Simulation summary

At the DFT-HSE06 level, migration of the Mn interstitial in hexagonal GaN (path: the lowest for long-range travel within one plane, charge +2) (remark: not checked against measurements) shows an Em of 1.53 eV. According to ωB97M-V//ωB97X-D3(BJ), the gas-phase dissociation Ga(allyl)Me2⁺ → GaMe2 + allyl⁺ (remark: not checked against measurements) has a fragmentation energy at 0 K of 3.03 eV.